Computed values

Compound  Symmetry  Case  Method  Remark  Interaction energy of the pair (negative for attraction) [eV]
Ir₆MoTa₅  Cm, No. 8  pair in the middle configuration  HSE12+SOC  doubtful: it includes the strain energy of another functional's geometry  0.108
Ga₅SiP₂As₃Sb  Cm, No. 8  far configuration  DFT (r2SCAN)  -  -0.207
Nb₁₆Mg₂C₉  Cm, No. 8  far configuration  hybrid DFT (HSE06)  doubtful: it includes the strain energy of another functional's geometry  -0.203
Bi₃Sb₃O₃AsS₅  Cm, No. 8  far configuration  PBEsol+D3  doubtful: it includes the strain energy of another functional's geometry  1.084
ordered Ta₀.₂₅Nb₁.₇₅C  P-1, No. 2  far configuration  hybrid DFT (HSE06)  doubtful: it includes the strain energy of another functional's geometry  0.001
Ga₄Mn₂MoTa₅C₄  P3m1, No. 156  pair in the middle configuration  PET-OMat-S (machine-learned potential)  -  0.081
Ag2Cd4Tl2S7Cl  Cm  close pair  DFT (LDA)  doubtful: it includes the strain energy of another functional's geometry  -0.568
AgZn₈Se₉  Cm, No. 8  pair in the middle configuration  rMS-RPBEl  doubtful: it includes the strain energy of another functional's geometry  -0.056
Pd₈ON₁₅  P1, No. 1  pair in the middle configuration  DFT (r2SCAN)  -  -0.059
Zn₂Cu₉Au₃Ba₆As₁₀  C2, No. 5  dopants close together  DFT-PBEsol  doubtful  -0.037
Ru₇ZnSi₈  I4/mmm, No. 139  dopants close together  PET-OMat-S (machine-learned potential)  -  -0.353
Ga₆Zn₃Au₅Ag  P31m, No. 157  pair in the middle configuration  PET-OMat-S (machine-learned potential)  doubtful: the cell, or its vacuum, may be too small for this result  -0.049
Mg₄Si₄SeO₁₁  P1, No. 1  pair in the middle configuration  DFT-PBEsol  -  -3.222
Cu₆PdAg₉  C2/m, No. 12  far configuration  SG4  doubtful: it includes the strain energy of another functional's geometry  0.011
BiTa₄S₇  R-3m, No. 166  far configuration  DFT (r2SCAN)  doubtful: it includes the strain energy of another functional's geometry  -0.078
Nb₅AsTe₂  P1, No. 1  pair in the middle configuration  hybrid DFT (HSE06)  doubtful: it includes the strain energy of another functional's geometry  -0.496